DFT-HSE06 predicts that Mg on Zn's site next to a vacancy of Zn in wurtzite ZnO (space group P63mc) (charge -1, spin 1/2, about Cs symmetry, nucleus: Zn with 4 O at 1.92 to 2.01 Å, 2.01 Å from the atom with the most spin) (remark: the isotropic part lacks core polarization) has an isotropic hyperfine coupling constant of ⁶⁷Zn of -17.5 MHz and a b(⁶⁷Zn) (hyperfine convention A∥ = a + 2b) of 2.17 MHz. r2SCAN on HSE06 geometries gives a Sn–vacancy defect pair ($\mathrm{Sn_{In}}$–$\mathrm{V_{Ga}}$) in monoclinic IGZO (InGaZnO$_{4}$) (space group P2/m) (Ga and Zn ordered in rows, charge -1, spin 1/2, on the In site with 6 O at a mean 2.19 Å, about C1 symmetry, nucleus: Zn with 4 O at 1.94 to 2.00 Å, 1.97 Å from the atom with the most spin) (remark: the isotropic part lacks core polarization) an isotropic hyperfine coupling constant of ⁶⁷Zn of -19.5 MHz and a b(⁶⁷Zn) (hyperfine convention A∥ = a + 2b) of -2.61 MHz.